{"compound": "W adatom on a free-standing 1H-MoTe2 monolayer with a V_Te2 column vacancy (top and bottom Te of the same column missing)", "method": "RPBE on r2SCAN+rVV10 geometries", "remark": "not checked against measurements; the top is a crossing of two electronic states; leaving the opening costs more", "through-plane migration barrier across the sheet from the landing site [eV]": 0.90}
{"compound": "one Cu atom on free-standing monolayer 1H-WS2 with two neighbouring S vacancies in the upper face", "method": "HSE06+rVV10 on r2SCAN+rVV10 geometries", "remark": "not checked against measurements", "ΔE‡ for downward passage through the sheet, relative to the landing site on the upper face [eV]": 4.54, "Ea for penetration of the sheet from below, from the landing site [eV]": 3.34}
{"compound": "one Sr atom on free-standing graphene with a trivacancy", "method": "RPBE on r2SCAN+rVV10 geometries", "remark": "not checked against measurements; the saddle is unconfirmed; assumes that the spin changes freely; leaving the opening costs more", "through-plane migration barrier across the sheet from the landing site [eV]": 3.30}
{"compound": "one Pt atom on free-standing pristine monolayer h-BN, at 2% biaxial tension", "method": "r2SCAN+rVV10", "remark": "not checked against measurements", "through-plane migration barrier across the sheet from the landing site [eV]": 5.66}
{"compound": "Au adatom on freestanding pristine 1H-WSe2 monolayer, biaxially stretched by 4%", "method": "rev-vdW-DF2 on r2SCAN+rVV10 geometries", "remark": "not checked against measurements", "through-plane migration barrier across the sheet from the landing site [eV]": 2.27}
{"compound": "Cs adatom on a free-standing h-BN monolayer with a 21.8° 5-7 grain boundary with B-B bonds", "method": "RPBE on r2SCAN+rVV10 geometries", "remark": "not checked against measurements", "ΔE‡ for downward passage through the sheet, relative to the landing site on the upper face [eV]": 9.21, "Ea for penetration of the sheet from below, from the landing site [eV]": 9.17}
{"compound": "single Zr atom on freestanding 1T-PtSe2 monolayer with one Se vacancy in the top Se layer", "method": "HSE06+rVV10 on r2SCAN+rVV10 geometries", "remark": "not checked against measurements; may not be converged; assumes that the spin changes freely; leaving the opening costs more", "ΔE‡ for downward passage through the sheet, relative to the landing site on the upper face [eV]": 3.82, "Ea for penetration of the sheet from below, from the landing site [eV]": 0.25}
{"compound": "Zn adatom on free-standing graphene with a tetravacancy (one C and its three nearest neighbours removed)", "method": "rev-vdW-DF2 on r2SCAN+rVV10 geometries", "remark": "not checked against measurements; a lower path may be missing", "through-plane migration barrier across the sheet from the landing site [eV]": 1.34}